DFT results

## reaction CH2C(CH)CH2* + O* → CH2C(C)CH2* + OH* on the Mo(111) surface
harmonic transition-state theory on r2SCAN+rVV10//rev-vdW-DF2 results
remark: the same calculation in rev-vdW-DF2 missed its lab check on barriers
log10 k_fwd (s⁻¹ per site, unit coverages) at 200 °C: 5.2
log10 k_fwd (s⁻¹ per site, unit coverages) at 300 °C: 6.6
log10 k_fwd (s⁻¹ per site, unit coverages) at 400 °C: 7.6
log10 of the backward rate constant in site⁻¹ s⁻¹ at 300 °C and unit coverages: 6.9

## the reaction CH2C(CH)CH2O* → CH2C(C)CH2O* + H* on Ru(10-15)
harmonic transition-state theory on rev-vdW-DF2 results
remark: this method missed its lab check on barriers
decadic logarithm of the forward rate coefficient in s⁻¹ at 200 °C: 13.0
decadic logarithm of the forward rate coefficient in s⁻¹ at 300 °C: 13.1
decadic logarithm of the forward rate coefficient in s⁻¹ at 400 °C: 13.1
log10 of the backward rate constant in site⁻¹ s⁻¹ at 300 °C and unit coverages: 5.7